Formula	Space group	Theory	Remark	E_f [eV/atom]	experiment
Zr5Sb4	P63/mcm	rVV10	doubtful: it includes the strain energy of another functional's geometry	-0.58	-
trigonal Nb2 Pt3 S8	P-3m1	DFT-LDA	doubtful: it includes the strain energy of another functional's geometry	-0.65	-
cubic B1 Hf1 Rh3	Pm-3m	HSE06 hybrid DFT	doubtful: it includes the strain energy of another functional's geometry	-1.01	-
monoclinic Ca2 S4 Si1	P21/m	r2SCAN meta-GGA	-	-1.73	-
orthorhombic Au4 In1	Imma	r2SCAN meta-GGA	-	-0.09	-
monoclinic Cr1 Mg2 N3	C2/c	SevenNet-l3i5 (machine-learned potential)	-	-0.73	-
cubic Pb1 Pd1 Ti1	F-43m	DFT-LDA	-	-0.39	-
monoclinic Cd2 Pb1 Te3	C2/c	DFT (PBEsol)	-	-0.29	-
monoclinic Hf1 Re1 Se3 Te1	Pm	rVV10	-	-0.49	-
LiAu4Sn	F-43m	r2SCAN meta-GGA	-	-0.14	-
ZrTeSe4	C2/m	rev-vdW-DF2	-	-0.67	-
CrSn12	Im-3	r2SCAN meta-GGA	-	0.22	-
triclinic Hf1 Mg2 N4 Ti1	P1	DFT-LDA	doubtful: it includes the strain energy of another functional's geometry	-2.00	-
orthorhombic Ga5 N3 O3	Pmm2	LAK	doubtful: it includes the strain energy of another functional's geometry	-1.30	-
tetragonal Nb1 Ru2 Ti3	P4/mmm	DFT (PBEsol)	-	-0.50	-
orthorhombic O3 Sc2	Pbca	HSE06 hybrid DFT	-	-3.70	O3 Sc2 (Ia-3): formation enthalpy -1906.7 kJ/mol (298 K)
tetragonal Hf5 N4	I4/m	SCAN+rVV10	doubtful: it includes the strain energy of another functional's geometry	-1.82	-
orthorhombic Ba1 O4 Pb1 Sn1	Cmc21	DFT (PBEsol)	-	-1.93	-
monoclinic Pd1 Pt5 Se12	C2/m	rev-vdW-DF2	-	-0.35	-
Ti2NbMo5	P42/mmc	r2SCAN meta-GGA	-	-0.09	-
rhombohedral Nb1 Ru3 Sn2 V1	R3m	r2SCAN meta-GGA	-	-0.32	-
InAl3SbAs3	Pmm2	HSE06 hybrid DFT	-	-0.46	-
ZrMoSn2S8	C2/m	AM05	doubtful: it includes the strain energy of another functional's geometry	-0.65	-
tetragonal Al1 Ga1 Mn2	P4/mmm	HSE06 hybrid DFT	doubtful: it includes the strain energy of another functional's geometry	0.12	-